Q: What does rev-vdW-DF2//r2SCAN+rVV10 give for the reaction O-[C6H12BO2]* + Hf(NMe2)4 → O-Hf(NMe2)3* + [C6H12BO2]NMe2 (Hf(NMe2)4 = tetrakis(dimethylamido)hafnium) at a full inhibitor layer of pinacolborane (bound by HBpin + H* → BC6H12O2* + H2; 3.3 per nm²), less one molecule per cell, on amorphous HfO2 film surface with an areal OH density of 6.7/nm² (1.19 nm² cell) (remark: not checked against measurements; from a constrained structure, not a true saddle; one patch of a glass that a learned potential made; the true top may be higher)?
A: The transition-state energy (relative to the separated reactants) is 0.83 eV and the activation barrier (from the adsorbed state) is 1.66 eV.